DFT results

Within HSE06 hybrid DFT, a nearest-neighbor Zn_Ga–Zn_Ga pair in GaN (gallium nitride) (charge -1, spin 1/2, about Cs symmetry, nucleus: Ga with 4 N at 1.93 to 1.96 Å, 4.91 Å from the atom with the most spin, mean of 2 alike) (remark: the isotropic part lacks core polarization) is found to have an A_iso(⁶⁹Ga) of -11.9 MHz and an axial hyperfine coupling constant b of ⁶⁹Ga (with A∥ = a + 2b) of 2.77 MHz.
Within HSE06 hybrid DFT, a nearest-neighbor Mg_Ga–V_P pair in GaP (gallium phosphide) (charge -1, spin 1/2, about Cs symmetry, nucleus: Ga with 3 P at 2.38 to 2.41 Å, with the most spin) (remark: the isotropic part lacks core polarization) is found to have an A_iso(⁶⁹Ga) of 1835 MHz and an axial hyperfine coupling constant b of ⁶⁹Ga (with A∥ = a + 2b) of 72.6 MHz.
Ti on Ga's site next to interstitial H in β-Ga2O3 (space group C2/m) (charge +1, spin 1/2, on the Ga site with 6 O at a mean 2.00 Å, about C1 symmetry, nucleus: Ga with 6 O at 1.93 to 2.09 Å, 3.04 Å from the atom with the most spin) was studied in r2SCAN on HSE06 geometries (remark: the isotropic part lacks core polarization; in a test radical the isotropic part was over 25% off the all-electron value), where its A_iso(⁶⁹Ga) equals 197 MHz and its axial hyperfine coupling constant b of ⁶⁹Ga (with A∥ = a + 2b) equals 1.49 MHz.
Within PBEsol on HSE06 geometries, a nearest-neighbor Si_As–V_As pair in GaAs (gallium arsenide) (charge +1, spin 1/2, about Cs symmetry, nucleus: Ga with 3 As at 2.40 Å, 4.34 Å from the atom with the most spin, mean of 2 alike) (remark: this charge is never the stable one; the isotropic part lacks core polarization) is found to have an A_iso(⁶⁹Ga) of 17.6 MHz and an axial hyperfine coupling constant b of ⁶⁹Ga (with A∥ = a + 2b) of 15.2 MHz.